MnNb₃ (Cmmm, orthorhombic)
functional: DFT (r2SCAN)
remark: the magnetic order is undecided
total magnetic moment per atom: 0.1 Bohr magnetons per atom

Al₅CuFe₄ (P4/m, tetragonal)
functional: DFT (r2SCAN)
total magnetic moment per atom: 0.0 Bohr magnetons per atom

MgCdSb2 (P42/mmc)
functional: r2SCAN+rVV10
total magnetic moment per atom: 0.0 Bohr magnetons per atom

VCr₃Mg₂S₈ (R3̄m, rhombohedral)
functional: DFT (r2SCAN)
remark: the magnetic order is undecided
total magnetic moment per atom: 0.8 Bohr magnetons per atom

VSn (P6/mmm)
functional: DFT (r2SCAN)
total magnetic moment per atom: 0.2 Bohr magnetons per atom

KSrRhNbO6 (Fdd2)
functional: DFT (r2SCAN)
total magnetic moment per atom: 0.1 Bohr magnetons per atom

ZrAu₂PtO₅ (C2, monoclinic)
functional: DFT (r2SCAN)
total magnetic moment per atom: 0.0 Bohr magnetons per atom

Ag5TiS4 (P-1)
functional: r2SCAN+rVV10
remark: the magnetic order is undecided
total magnetic moment per atom: 0.1 Bohr magnetons per atom